Calculated properties

[HSE06+D3] TeSO4 (C2/c, No. 15), at 8 GPa (remark: doubtful): hole mass (harmonic mean over directions) = 1.580 m_e
[TASK] C24H16 (P21), at 4 GPa: hole mass (harmonic mean over directions) = 1.657 m_e
[r²SCAN+D3(BJ)] ScSbSe3 (P21/m): hole mass (harmonic mean over directions) = 0.579 m_e
[r2SCAN] Al5InN6 (P3m1, No. 156), -3% biaxial strain in the (0001) plane: hole mass (harmonic mean over directions) = 0.789 m_e, mean in-plane stress, positive in tension = -14.43 GPa
[HSE06+D3(BJ)] C6H8In2O4 (P-1) (remark: doubtful): hole mass (harmonic mean over directions) = 1.358 m_e
[optB88-vdW] ordered ScTa0.5Nb0.5O4 (P2, No. 3) (remark: doubtful): hole mass (harmonic mean over directions) = 2.723 m_e
[AM05] AsIn2AlO6 (R3): hole mass (harmonic mean over directions) = 2.071 m_e
[HSE06] tetragonal tungsten(VI) oxide (P4/nmm, No. 129) (remark: doubtful): hole mass (harmonic mean over directions) = 1.532 m_e
[TASK] Hf3Si3N8 (C2): hole mass (harmonic mean over directions) = 2.894 m_e
[r²SCAN+D3(BJ)] ZrSO (Pnma, No. 62): hole mass (harmonic mean over directions) = 0.803 m_e, shear modulus (Hill average) = 49.47 GPa, Young's modulus (Hill average) = 129.8 GPa, Poisson's ratio (Hill average) = 0.312
[SCAN] SnSi2O6 (C222, No. 21), on the lattice of Si2GeO6 (remark: doubtful): hole mass (harmonic mean over directions) = 2.048 m_e
[PBEsol] GaAl6P4As3 (R3m, No. 160), -1.6% biaxial strain in the (0001) plane: hole mass (harmonic mean over directions) = 0.287 m_e, energy relative to the unstrained cell = 6.279 meV/atom, mean in-plane stress, positive in tension = -2.950 GPa
[r²SCAN+rVV10] AlGaS3 (R3m): hole mass (harmonic mean over directions) = 0.581 m_e
[HSE06+D3] chlorogermane (GeH3Cl) (Cmc21, No. 36), at 4 GPa (remark: doubtful): hole mass (harmonic mean over directions) = 0.968 m_e
[PBEsol] Cs2NiBr5 (P4/mmm) (remark: doubtful: the gap is so narrow that the bands may be inverted): hole mass (harmonic mean over directions) = 0.244 m_e
[HSE06] AuCd2InSe4 (Cm) (remark: doubtful): hole mass (harmonic mean over directions) = 0.195 m_e
[rVV10] tantala (Ta2O5) (C2/m, No. 12) (remark: doubtful): hole mass (harmonic mean over directions) = 2.157 m_e
[PBEsol] Ca3ZnTaNbO9 (P3m1) (remark: doubtful): hole mass (harmonic mean over directions) = 0.885 m_e
[EV93] BiSbOSe2 (Cmc21, No. 36): hole mass (harmonic mean over directions) = 0.525 m_e
[AM05] Pb3MgS3Se (R3m, No. 160) (remark: doubtful: the gap is so narrow that the bands may be inverted): hole mass (harmonic mean over directions) = 0.189 m_e
[LDA] cubic calcium metasilicate perovskite (Pm-3m, No. 221), at 9 GPa: hole mass (harmonic mean over directions) = 0.843 m_e
[TASK] Au3La3AsP2H3 (R3, No. 146): hole mass (harmonic mean over directions) = 0.234 m_e
[LDA] MnMg3O4 (Pmmm, No. 47): hole mass (harmonic mean over directions) = 1.672 m_e, shear modulus (Hill average) = 108.5 GPa, Young's modulus (Hill average) = 269.6 GPa, largest spin moment on one atom = 4.062 μB, magnetocrystalline anisotropy (positive for an easy axis) = 0.007 meV/atom, magnetocrystalline anisotropy per volume (positive for an easy axis) = 0.128 MJ/m³
[r²SCAN+D3(BJ)-ATM] KCs2HS2O8 (C2/m, No. 12) (remark: doubtful): hole mass (harmonic mean over directions) = 5.844 m_e